First-principles data

## underdense amorphous InGaZnO4 of density 5.53 g/cm³, O atom (bonded to 1 In, 1 Ga and 1 Zn; 3.22 Å from the defect) at an O vacancy holding one H (charge +1; as H on metal; the missing O was bonded to 2 In and 1 Ga; nearest metals In at 2.1 Å, In at 2.2 Å, Ga at 2.9 Å, Zn at 3.8 Å and Zn at 4.1 Å)
HSE06 on r2SCAN geometries results
remark: such values missed their lab check; a learned potential made the glass
nuclear quadrupole coupling constant C_Q of ¹⁷O: -5.46 MHz